Calculated properties

r2SCAN+rVV10 predicts that gallium sesquioxide (P$\bar{3}$m1, #164) has a bulk modulus B of 99 GPa. When Ga2O3 (β, C2/m) is measured, the bulk modulus is 202 GPa.

r2SCAN+rVV10 gives Sc$_2$Sn$_3$Br$_{12}$ (P2$_1$/m, #11) a bulk modulus B of 13 GPa.

r2SCAN+rVV10 predicts that Cs2Ir3Sb3 (P63/mcm) has a bulk modulus B of 53 GPa.

DFT-r2SCAN gives Ti6MnCu4Cd2 (I4/mmm) a bulk modulus B of 127 GPa.

DFT-r2SCAN predicts that LuScPd (Pnma, #62) has a bulk modulus B of 82 GPa.

DFT-r2SCAN predicts that CsSc10Te12 (P2/m) has a bulk modulus B of 35 GPa.

DFT-r2SCAN gives BaIr$_3$O$_6$ (Cmcm, #63) a bulk modulus B of 106 GPa.

DFT-r2SCAN predicts that ZnIn$_6$Al$_2$GeN$_{10}$ (P1, #1) has a bulk modulus B of 157 GPa.

r2SCAN+U gives spinel zinc iron oxide (Fd$\bar{3}$m, #227) a bulk modulus B of 184 GPa. In the lab, it shows a bulk modulus of 178 GPa (spinel, powder, 298 K, isothermal, 3rd-order Birch-Murnaghan fit, K' free, high-pressure X-ray diffraction).

DFT-r2SCAN gives Tl2CdO2 (P63mc) a bulk modulus B of 33 GPa.

DFT-r2SCAN predicts that LuScC (F-43m) has a bulk modulus B of 84 GPa.

r2SCAN+U predicts that PbVO4 (Pnnm) has a bulk modulus B of 65 GPa.

DFT-r2SCAN gives Ni$_2$CuAl (Pmma, #51) a bulk modulus B of 188 GPa.

r2SCAN+rVV10 predicts that BiRuO$_3$(SeO$_4$) (P$\bar{3}$, #147) has a bulk modulus B of 56 GPa.

DFT-r2SCAN predicts that spinel nickel cobalt sulphide has a bulk modulus B of 135 GPa.

r2SCAN+U predicts that CaCoAs$_2$O$_7$ (P2$_1$/c, #14) has a bulk modulus B of 82 GPa.

DFT-r2SCAN gives KSc5S6 (P-3m1) a bulk modulus B of 82 GPa.

DFT-r2SCAN gives BeGeSi$_{29}$N$_{40}$ (Pm, #6) a bulk modulus B of 247 GPa.

DFT-r2SCAN gives TiV$_2$N$_3$ (Immm, #71) a bulk modulus B of 270 GPa.

r2SCAN+rVV10 predicts that BiAsO$_3$ (P2$_1$/c, #14) has a bulk modulus B of 39 GPa.

DFT-r2SCAN gives CuBe (P2$_1$3, #198) a bulk modulus B of 148 GPa.

DFT-r2SCAN gives Ru$_2$AlGe (Fm$\bar{3}$m, #225) a bulk modulus B of 234 GPa.

DFT-r2SCAN gives MnPd$_4$I (I4/mmm, #139) a bulk modulus B of 43 GPa.

DFT-r2SCAN predicts that Zr$_2$SnN (P6$_3$/mmc, #194) has a bulk modulus B of 148 GPa.